| compound | method | energy relative to the starting structure [eV] |
|---|---|---|
| Si: the Si(001) surface with 3 P and 3 H added, and 2 Si removed, structure 47ea45 | PBEsol | -0.75 |
| (0001) surface of ruthenium after addition of 4 N (structure no. 275669) | PBEsol | -2.96 |
| AlN: AlN with 3 H added, in charge state +1, structure 9217a6 | PBEsol | -0.30 |
| HfO2: polar orthorhombic HfO2 with 2 La and 2 H added, and 2 Hf and 1 O removed, in charge state −2, structure dbb3ac | PBEsol | -4.85 |
| WS2: monolayer WS2 with 3 S removed, structure 5819f9 | PBEsol | 0.15 |
| SiC: 4H-SiC with 3 Si added and 2 C removed, structure eb98d3 | PBEsol | -0.15 |
| SiO2: α-quartz with 1 N and 3 H added, in charge state +1, structure 74dbec | PBEsol | -5.96 |
| CdTe: CdTe with 1 As and 3 Se added, and 3 Te removed, in charge state +1, structure e595dd | PBEsol | 0.17 |
| GaN: GaN with 1 C and 1 Mg added, and 2 Ga and 1 N removed, in charge state −2, structure 4b38c0 | PBEsol | -0.13 |
| TiN: the TiN(001) surface with 1 Hf, 1 N and 2 H added, structure 93dc1a | r²SCAN | -5.85 |
| Ge: germanium with 3 O added, structure 14b928 | PBEsol | 0.37 |
| InP: the InP(110) surface with 2 O and 1 S added, structure a3b37b | PBEsol | 1.15 |
| BN: monolayer hexagonal BN with 2 B and 2 O added, and 1 N removed, structure fc8a4b | PBEsol | -3.70 |
| Cu(100) surface with an additional 1 Cu and 2 Si (configuration 747941) | PBEsol | 0.21 |
| Al2O3: α-Al2O3 with 1 Al, 1 F and 2 N added, and 3 O removed, in charge state +2, structure 463c47 | PBEsol | -0.09 |